Calculated properties

According to transition-state theory on optB88-vdW//r2SCAN+rVV10, bis(ethylbenzene)molybdenum adsorbed on a full inhibitor layer of acetic acid (bound by AcOH + OH* → C2H3O2* + H2O; 3.4 per nm²), less one molecule per cell, on a-SiO2 slab with 4.1 surface OH per nm² (1.45 nm² supercell, gas pressure 10 Pa) (remark: not checked against measurements; a structure isn't fully relaxed; one patch of a glass that a learned potential made; the slab has a lower form; with estimated vibrations) has a log10 of the equilibrium fractional coverage by the intact molecule at 250 °C, ignoring reactions of -6.2.

At the DFT-HSE06 level, C replacing O neighboring N replacing O (C_O–N_O) in monoclinic HfO2 (P21/c, no. 14) (charge +2, spin 1/2, on the O site with 3 Hf at a mean 2.08 Å and the O site with 3 Hf at a mean 2.08 Å, about C1 symmetry, nucleus: Hf with 5 O at 2.05 to 2.15 Å, 1 N at 2.25 Å and 1 C at 2.27 Å, 2.27 Å from the atom with the most spin) shows a ∫(ρ↑ − ρ↓) dV over the atom's Voronoi cell of 0.145 electrons, a site-projected net spin of p character (PAW sphere) of 0.008 electrons and an atomic d spin population ρd (PAW sphere) of 0.121 electrons.